{"formula": "hexagonal YTaP2Cl2", "sg": "P-6m2", "xc": "rev-vdW-DF2", "ΔH_f [eV per atom]": -0.4}
{"formula": "WSSe", "case": "freestanding sheet, uniaxial strain of +4% parallel to the shortest primitive vector, no Poisson relaxation", "xc": "GFN1-xTB (tight binding)", "remark": "doubtful", "directional harmonic mean hole mass ⟨1/m_h*⟩⁻¹ [mₑ]": 0.707}
{"formula": "monoclinic TaNbO5", "sg": "Pm", "case": "biaxial ε_∥ = -1%, (010) plane", "xc": "CHGNet 0.3.0 (machine-learned potential)", "remark": "doubtful", "ΔE vs. the undeformed cell [meV/atom]": 4.327, "direction-averaged in-plane stress σ_ip (positive for tension) [GPa]": -5.236}
{"formula": "Zr2Mo3C3Sn2", "sg": "P3m1", "case": "on the lattice of Ge2Mo3C3Sn2", "xc": "rev-vdW-DF2", "mean distance to the closest neighbouring atom [angstrom]": 2.272, "average first-shell bond length around the Zr site [angstrom]": 2.837}
{"formula": "CdH2O2", "case": "freestanding sheet", "xc": "hybrid DFT (HSE06)", "calculated energy band gap [eV]": 3.7}
{"formula": "tungsten disulfide", "case": "freestanding sheet", "xc": "GFN1-xTB (tight binding)", "maximum phonon frequency at Γ (simulation cell) [1/cm]": 441.9}
{"formula": "monoclinic HfSi7C8", "sg": "Pm", "xc": "TPSS", "effective mass of electrons [mₑ]": 0.59}
{"formula": "trigonal Mg6SSe4Te", "sg": "P3m1", "xc": "MACE-MPA-0 (machine-learned potential)", "frequency of the lowest Γ-point optical mode (negative values denote imaginary frequencies) [1/cm]": 29.45}
{"formula": "tetragonal LaLuAl2O6", "sg": "I-42m", "case": "biaxial ε_∥ = -2.4%, (100) plane", "xc": "PET-OMat-S (machine-learned potential)", "ΔE vs. the undeformed cell [meV/atom]": 16.69, "direction-averaged in-plane stress σ_ip (positive for tension) [GPa]": -10.94}
{"formula": "orthorhombic MoGeO4", "sg": "Cmmm", "xc": "DFT-LDA", "atomic volume [Å3/atom]": 10}
{"formula": "cubic Nb3Co", "sg": "Pm-3n", "xc": "DFT (PBEsol)", "atomic volume [Å3/atom]": 16}
{"formula": "4H-germanium carbide", "xc": "PET-OMAD-S (machine-learned potential)", "remark": "without LO-TO splitting", "highest Γ-point phonon frequency [1/cm]": 762}